Calculated properties

strontium palladium germanide (Sr₂PdGe) (space group #38) was studied in DFT (r2SCAN), where its average QTAIM atomic volume of Sr equals 22.4 Å^3, its average QTAIM atomic volume of Pd equals 35.3 Å^3 and its average QTAIM atomic volume of Ge equals 36.0 Å^3.
Within DFT (r2SCAN), intermetallic MnRuPtZn (space group #216) is found to have an average QTAIM atomic volume of Mn of 9.8 Å^3, an average QTAIM atomic volume of Ru of 16.2 Å^3, an average QTAIM atomic volume of Pt of 18.9 Å^3 and an average QTAIM atomic volume of Zn of 10.3 Å^3.